Calculated properties

Q: What does HSE06 on r2SCAN geometries give for a Zn atom (bonded to 4 O; 3.53 Å from the defect) at an O vacancy (charge 0; the missing O was bonded to 1 Ga and 2 Zn; nearest metals Ga at 1.5 Å, Zn at 1.6 Å, Zn at 1.7 Å, Zn at 3.5 Å and Zn at 3.6 Å) in a-GaZnO (Ga:Zn = 1:1) (remark: such values missed their lab check; a learned potential made the glass)?
A: The ⁶⁷Zn NMR quadrupolar coupling parameter C_Q is 29.6 MHz.

Task: estimate the HSE06 on r2SCAN geometries result for an extra gallium atom in amorphous SiOₓ where x = 1.75 (lowest-energy site per supercell, averaged over supercells) (remark: not checked against measurements; the glass is a bond-switching model; a charge between them is left out, as it didn't stay on the guest).
Answer: (3+/+) level relative to the valence band maximum 0.45 eV

Q: What does RPBE give for diffusion of the interstitial C along the coincidence interface of RuAl(110) with O-terminated α-quartz SiO2(0001) (matched at 10:6 surface cells, rotated by 0°, SiO2 strained by 1.1% and -1%) (remark: the same calculation in r2SCAN missed its lab check; an idealized interface; some host atoms leave their sites in the lowest form; not relaxed in its magnetic state; the interface was relaxed in a higher electronic state)?
A: The segregation energy referenced to the identical defect in bulk RuAl (negative values favor segregation) is -0.62 eV.

Task: estimate the r2SCAN+rVV10 on r2SCAN geometries result for an additional iridium atom in the amorphous Nb2O5 matrix (net charge +3, mean of the cells) (remark: not checked against measurements; a learned potential made the glass; a lower path may be missing; a saddle is unconfirmed; the glass settles at the lowest site, which raises the barrier).
Answer: E_m for migration 10 Å away from the lowest-energy site 3.00 eV

Task: estimate the transition-state theory on r2SCAN+rVV10 result for In adatom on clean anatase-TiO2(101), single-adatom limit (remark: this method missed its lab check on barriers; the search for paths was incomplete; a saddle lies slightly off the traced path).
Answer: per-path rate constant for hopping in the lowest-barrier direction at 25 °C 26000 s⁻¹, per-path rate constant for hopping in the lowest-barrier direction at 100 °C 970000 s⁻¹, per-path rate constant for hopping in the lowest-barrier direction at 250 °C 6e+07 s⁻¹ and per-path rate constant for hopping in the lowest-barrier direction at 400 °C 6e+08 s⁻¹

Task: estimate the DD-PBE0 on HSE06 geometries result for a H–Y defect pair (H(i)–Y(Hf)) in HfO2 (space group Pca21, no. 29) (charge -1, spin 1/2, about C1 symmetry, nucleus: O with 1 H at 1.53 Å, 2 Hf at 2.07 to 2.14 Å and 1 Y at 2.19 Å, 1.53 Å from the atom with the most spin) (remark: this charge is never the stable one; the electron may be partly the host's own).
Answer: isotropic ¹⁷O hyperfine constant A_iso -124 MHz, ¹⁷O anisotropic hfi parameter (A∥ − a)/2 -43.9 MHz, ¹⁷O quadrupole coupling constant -3.95 MHz and spin density integrated over the atom's Voronoi cell 0.267 electrons

Q: What does LAK on r2SCAN geometries give for a Zn atom (bonded to 5 O; 3.80 Å from the defect) at interstitial H (charge -1; as a hydroxyl; nearest metals Zn at 2.5 Å, Zn at 2.7 Å, Zn at 2.8 Å, Zn at 2.8 Å and Ga at 3.0 Å) in a-In–Ga–Zn–O with cation ratio In:Ga:Zn = 1:1:4 (remark: such values missed their lab check; a learned potential made the glass; metals trap two of the electrons, and in HSE06 such forms are almost never as stable as charge +1)?
A: The ⁶⁷Zn NMR quadrupolar coupling parameter C_Q is 27.7 MHz.

Task: estimate the rev-vdW-DF2 result for an ordered monolayer of the sulfonic acid C18H38O3S (R-SO3H → RSO3* + H*, R = octadecyl, H* on a surface anion) on bare monoclinic ZrO2(001) (3.73 molecules per nm², 1 per cell).
Answer: count of tail torsion angles in the gauche state 0 per cell, average number of molecule–surface bonds 3 per molecule and mean bond length between adsorbate O and surface Zr 2.39 Å

Task: estimate the DFT-r2SCAN result for an O atom (bonded to 2 In and 1 Zn; 3.98 Å from the defect) at interstitial H (charge -1; as a hydroxyl; nearest metals In at 2.4 Å, In at 2.7 Å, In at 2.7 Å, In at 3.3 Å and In at 3.4 Å) in amorphous In-Zn oxide (In:Zn = 2:1) (remark: such values missed their lab check; a learned potential made the glass; it may ionize in a larger cell; metals trap two of the electrons, and in HSE06 such forms are almost never as stable as charge +1).
Answer: ¹⁷O QCC (C_Q) 4.66 MHz and η_Q 0.40

Task: estimate the transition-state theory on r2SCAN+rVV10 result for the reaction AlCl3(g) → AlCl2* + Cl* (dissociative adsorption; AlCl2 goes to the In atom and Cl to the N atom) at two bonded surface atoms (bare In and bare N) on clean InN(11-20) (1.40 nm² cell) (remark: this method missed its lab check on barriers; a lower path may exist).
Answer: log10 of the rate coefficient in s⁻¹ for crossing the barrier out of the adsorbed state at 400 °C -11.1, log10 of the rate coefficient in s⁻¹ for crossing the barrier out of the adsorbed state at 550 °C -6.4 and log10 of the rate coefficient in s⁻¹ for crossing the barrier out of the adsorbed state at 700 °C -3.2

Task: estimate the DFT-r2SCAN result for a vacancy on the Zn sublattice in sphalerite ZnTe (most stable geometry for each charge state) (remark: not checked against measurements).
Answer: relaxation volume for q = -2, E_F at the VBM -17.2 Å3, relaxation volume for q = -2, E_F at the CBM -49.5 Å3, dE_f/dε_∥ ((001) biaxial strain, tension positive, charge state -2, E_F = E_VBM) 49 meV/% and strain coefficient of the formation energy for uniaxial stress along [110], tension positive, charge state q = -2, E_F = VBM 24 meV/%

Q: What does HSE06//r2SCAN+rVV10 give for O adsorbed at 1.5 per nm² on H-terminated Ge(110) (one H on each top Ge) (surface unit cell of 1.36 nm²) (remark: r2SCAN+rVV10 missed its lab check on level shifts)?
A: The ΔE_vac vs. the unmodified surface (referenced to the potential deep in the slab) is 0.29 eV.